DFT results

We ran HSE on a (100) slab of SrAgTeF in P4/nmm (8.6 Å thick layer) and found that its average nearest-neighbor distance ⟨dNN⟩ is 2.579 Å, its film thickness t from the outermost nuclear positions is 6.787 Å and its minimum distance between any two atoms is 2.331 Å. We ran r²SCAN on a (110) slab of L21 NbCo₂Ga (8.3 Å thick layer) and found that its DOS within ~0.2 eV of EF is 0.570 states/eV per atom, its degree of spin polarisation around EF is 1.04 % and its maximum local spin moment is 1.210 μB. We ran GGA-PBEsol on a chlorine dopant on a selenium site in Zn₃SSeTe in Imm2 (substituted fraction x = 1/5) and found that its ΔE_sub is 1.19 eV. We ran optB86b-vdW on Na substituting for Sr in Sr2AlNbO6 in Fm-3m (12.5% Na) and found that its calculated width of the largest electronic gap close to EF is 3.076 eV and its calculated E_gap (HOMO-LUMO) is 0.000 eV.